ordered Mg0.75Zn0.25S (space group P-6m2, #187) by DFT (PBEsol) -> density 2.713 g/cc, ⟨dNN⟩ 2.437 Å, unit-cell edge length a 4.220 Å, c 10.57 Å, S-site bond length averaged over the 5 nearest neighbours 2.520 Å